Simulation summary

SiO2 [P1], uniaxial [100] strain of +2%, laterally clamped by non-SCC DFTB (tight binding) => ΔE vs. the undeformed cell 2.594 meV atom⁻¹, uniaxial tensile stress (negative in compression) 2.587 GPa
HgZnSSe [P3m1], biaxially strained by -4.5% in the (10-10) plane by r2SCAN meta-GGA => ΔE vs. the undeformed cell 31.05 meV atom⁻¹, mean in-plane normal stress in the tension-positive convention -4.360 GPa
La3YLu2O9 [P3m1], +1.5% uniaxial strain along [0001], other dimensions held by DFT (PBEsol) => ΔE vs. the undeformed cell 1.289 meV atom⁻¹, uniaxial tensile stress (negative in compression) 2.252 GPa
CoHfSi [Pnma], strained +1.8% in shear between [001] and [100] by PET-OMAD-S (machine-learned potential) => ΔE vs. the undeformed cell 1.465 meV atom⁻¹, shear component of the stress tensor 1.865 GPa
ZrSrSe3 [Pnma], +0.5% strain applied along the [001] axis by MACE-MPA-0 (machine-learned potential) => ΔE vs. the undeformed cell 0.130 meV atom⁻¹, uniaxial tensile stress (negative in compression) 0.316 GPa
RhRu5 [C2/m], biaxially strained by +2.4% in the (001) plane by r2SCAN meta-GGA (remark: doubtful) => ΔE vs. the undeformed cell 28.05 meV atom⁻¹
η-Sn4Au [Ccce], uniaxial [010] strain of +3%, laterally clamped by r2SCAN meta-GGA (remark: doubtful) => ΔE vs. the undeformed cell 5.813 meV atom⁻¹
Ni2ZrGe [P63/mmc], biaxially strained by +1.6% in the (0001) plane by SevenNet-0 (machine-learned potential) => ΔE vs. the undeformed cell 5.344 meV atom⁻¹, mean in-plane normal stress in the tension-positive convention 3.612 GPa
Pb4SSe2Te [F222], biaxially strained by +1.5% in the (110) plane by GFN1-xTB (tight binding) => ΔE vs. the undeformed cell 6.469 meV atom⁻¹, mean in-plane normal stress in the tension-positive convention 2.544 GPa
Pt2Co9Fe [P3m1], +3% biaxial strain parallel to (11-20), zero out-of-plane strain by EAM (force field) => ΔE vs. the undeformed cell 25.30 meV atom⁻¹, mean in-plane normal stress in the tension-positive convention 10.70 GPa
Co3CrS4 [P-43m], biaxially strained by +1% in the (001) plane by r2SCAN meta-GGA => ΔE vs. the undeformed cell 1.334 meV atom⁻¹, mean in-plane normal stress in the tension-positive convention 1.494 GPa
TiPtS2Se2 [P-3m1], -1.5% biaxial strain in the (11-20) plane by BEEF-vdW => ΔE vs. the undeformed cell 1.977 meV atom⁻¹, mean in-plane normal stress in the tension-positive convention -0.832 GPa